When an O atom (bonded to 2 In, 1 Ga and 1 Zn at 1.85 to 2.24 Å) in non-crystalline InGaZnO4 (defect-free quenched configuration #6) is calculated with LAK on r2SCAN geometries (remark: such values missed their lab check; a learned potential made the glass), the C_Q (e²qQ/h) of ¹⁷O is 3.59 MHz.